Task: estimate the SevenNet-l3i5 (machine-learned potential) result for purple plague (AuAl2) (space group Fm-3m).
Answer: Voigt–Reuss–Hill shear modulus 20.96 GPa, VRH Young's modulus 58.87 GPa, C11 124.0 GPa, C12 92.07 GPa, C44 25.17 GPa and VRH Poisson's ratio 0.405

Q: What does HSE06@PBE give for monoclinic ordered MoS₁.₅Te₀.₅ (space group Cm, #8)?
A: The theoretical energy band gap is 1.2 eV.

Task: estimate the PBE+D3(BJ) result for a neutral Ta vacancy (next to 3 S and 3 Se) in Ta2Mo2SSe7 (space group P3m1) (36-atom cell).
Answer: mean density of states in a window of roughly ±0.4 eV centred on EF 0.319 states/eV per atom

Task: estimate the DFT (LDA) result for orthorhombic ordered CuCl₀.₅Br₀.₅(010) surface (space group Pmc2₁, #26) (t_film = 19.8 Å).
Answer: EA 4.5 eV

Task: estimate the hybrid DFT (HSE06) result for MoTa2VO8 (space group Cm).
Answer: maximum atom-resolved spin moment 1.704 μB

Task: estimate the DFT (r2SCAN) result for SnGe2Si (space group I212121).
Answer: ΔH_mix relative to Ge₃Si (P-4m2) and Sn₃Si (P-4m2) 23.53 meV/atom

Task: estimate the RPBE result for trigonal PbAs₂O₆(11-20) surface (space group P-31m, #162) (t_film = 10.0 Å).
Answer: ionization potential (IP) 7.2 eV

Q: What does PBE+D3(BJ) give for tetragonal CuIn₂PS₂(100) surface (space group I-4m2, #119) (t_film = 4.0 Å)?
A: The ionization potential (IP) is 4.9 eV.